DFT results

| Crystal | Space group | Case | Method | Remark | Work function [eV] |
|---|---|---|---|---|---|
| ordered Mg₀.₅Zn₁.₅Rh | P2₁/m | (010) surface plane, film 6.0 angstroms in thickness | PBEsol | - | 4.51 |
| CeAgSi₂ | Cmcm | (001) surface plane, film 8.3 angstroms in thickness | r²SCAN | - | 3.83 |
| Ti₆SnSb₂ | - | slab cut parallel to the (101̄0) plane, thickness: approx. 12 Å, indexing: ordered cell | PBEsol | - | 3.94 |
| Ni₃AuZn₂ | P4/mmm | (110) surface plane, film 7.9 angstroms in thickness | vdW-DF-cx | doubtful | 4.75 |
| ordered Ta₂W₀.₅Mo₀.₅ | - | slab cut parallel to the (110) plane, approx. thickness 9 Å, Ti instead of the outermost W | r²SCAN | - | 4.79 |
| Pb2CdSSe2 | Imm2 | (100) surface, 10.3 Å film | rVV10 | - | 4.57 |
| Li₂CdGe | Fm3̄m | (110) surface plane, film 9.0 angstroms in thickness | r²SCAN | - | 3.52 |
| LaAu2ZnGa | I-4m2 | (100) surface, 8.6 Å film | r²SCAN | - | 3.75 |